Calculated properties

crystal  space group  system  method  remark  step-induced dipole moment μ per edge repeat (μ > 0 lowers the work function) [D]
ruthenium  P6₃/mmc  [-12-10]-oriented step edge, as found on vicinal surfaces inclined toward (0001), on the (10-11) face, (20-23) vicinal slab, no reconstruction, step height 1 layer, terrace width 10.8 Å, short first interlayer spacing on the terrace, lowest-energy step-edge termination (PBEsol), minimum coordination number 7 at Ru  RPBE on rescaled PBEsol geometries  such dipoles came out smaller than the few measured ones  0.163